| compound | case | method | energy of mixing from Ga2TeSe and Ga2TeS as such sheets [meV/atom] |
|---|---|---|---|
| Ga6Te3Se2S | 2D sheet | DFT-PBE | 0.510 |